Simulation summary

Fe4Pt3Ni [C2/m, monoclinic]
functional: DFT (PBEsol)
density of states within about 0.4 eV of the Fermi level: 0.800 states/eV per atom
spin polarisation near the Fermi level: -25.03 %
shear modulus (Hill average): 102.7 GPa
Young's modulus (Hill average): 267.9 GPa
largest spin moment on one atom: 2.840 μB
Poisson's ratio (Hill average): 0.304

ScFe4Ga [F-43m, cubic], Nb atom occupying a Sc lattice site (NbSc), 1 in 4
functional: hybrid DFT (HSE06)
density of states within about 0.4 eV of the Fermi level: 0.456 states/eV per atom
spin polarisation near the Fermi level: -27.72 %
largest spin moment on one atom: 2.962 μB

Mg3IrZn8 [Cm, monoclinic], neutral C interstitial defect (C_{i}), 36-atom cell
functional: hybrid DFT (HSE06)
density of states within about 0.4 eV of the Fermi level: 0.203 states/eV per atom

CoNiGe [Pmc21], neutral Ni-on-Ge antisite (next to 3 Co and 7 Ni), 24-atom cell
functional: DFT (LDA)
density of states within about 0.4 eV of the Fermi level: 1.087 states/eV per atom

Ba3VO5 [I4/mcm], K substituting for Ba (10-fold site), 1 in 12
functional: DFT (PBEsol)
density of states within about 0.4 eV of the Fermi level: 0.333 states/eV per atom
spin polarisation near the Fermi level: 76.10 %
net spin moment of the cell: 2.999 μB
largest spin moment on one atom: 0.505 μB

CaPdRhGeP [C2]
functional: rev-vdW-DF2
density of states within about 0.4 eV of the Fermi level: 0.586 states/eV per atom

WSi4C5 [R3m, rhombohedral]
functional: HSEsol
density of states within about 0.4 eV of the Fermi level: 0.186 states/eV per atom

YScNb2Ge2 [P4mm]
functional: SCAN
density of states within about 0.4 eV of the Fermi level: 0.750 states/eV per atom